{"compound": "C3 Si5", "space_group": "I-42m", "method": "r²SCAN", "elastic constant C44 [GPa]": 179.4, "Poisson's ratio (Voigt–Reuss–Hill average)": 0.175, "calculated Vickers hardness (empirical relation) [GPa]": 21.64, "longitudinal sound velocity v_l (polycrystalline) [km s⁻¹]": 11.11, "shear sound speed (polycrystalline) [km s⁻¹]": 6.972, "Debye temperature from elastic wave velocities [K]": 986.9}